{"compound": "FeSb2", "space_group": "Pnnm", "system": "(001) surface, 8.3 Å film", "method": "DFT (PBEsol)", "remark": "doubtful: it includes the strain energy of another functional's geometry", "surface energy per unit area [J m-2]": 1.17}
{"compound": "Y2Sc2InN5", "space_group": "I4/mmm", "system": "(110) surface, 9.5 Å film", "method": "PET-MAD-S 1.6 (machine-learned potential)", "surface energy per unit area [J m-2]": 1.08}
{"compound": "K2NiF4-type CrSr2O4", "system": "(001) facet, 12.7 Å thick", "method": "r2SCAN meta-GGA", "remark": "doubtful: it includes the strain energy of another functional's geometry", "surface energy per unit area [J m-2]": 0.70}
{"compound": "Cs2Au2Br3Cl3", "space_group": "Fmm2", "system": "(110) surface, 16.1 Å film", "method": "vdW-DF2", "remark": "doubtful: it includes the strain energy of another functional's geometry", "surface energy per unit area [J m-2]": 0.22}
{"compound": "Cd2AsI", "space_group": "R3m", "system": "(11-20) surface, 4.5 Å film", "method": "MS2", "remark": "doubtful: it includes the strain energy of another functional's geometry", "surface energy per unit area [J m-2]": 0.18}
{"compound": "Ni", "space_group": "Fm-3m", "system": "(111) surface, 8.1 Å film", "method": "r2SCAN meta-GGA", "surface energy per unit area [J m-2]": 2.12, "experiment": "Ni (Fm-3m): mean surface energy = 2.28 J/m²"}
{"compound": "SnGeO4", "space_group": "P-421m, tetragonal", "system": "(100) facet, 4.6 Å thick", "method": "DFT-LDA", "remark": "doubtful: it includes the strain energy of another functional's geometry", "surface energy per unit area [J m-2]": 1.35}
{"compound": "antifluorite Mg2Ge", "system": "(111) facet, 11.1 Å thick", "method": "DFT (PBE)", "surface energy per unit area [J m-2]": 0.56}